First-principles data

the gas-phase reaction Ir(allyl)(C2H4)2 → Ir(C2H4)2 + allyl by a collision-limit estimate on r²SCAN-D4//PBE0-D3(BJ) (remark: not checked against measurements) => log10 of an upper bound on the high-pressure rate constant in s⁻¹ (200 °C) -8.0, log10 of an upper bound on the high-pressure rate constant in s⁻¹ (300 °C) -3.2, log10 of an upper bound on the high-pressure rate constant in s⁻¹ (400 °C) 0.2
gas-phase dissociative ionization e⁻ + Al(C5Me5)Me2 → Al(C5Me5)Me⁺ + CH3 + 2 e⁻ by r²SCAN-D4//ωB97X-D3(BJ) (remark: not checked against measurements) => thermochemical threshold energy at 0 K 7.68 eV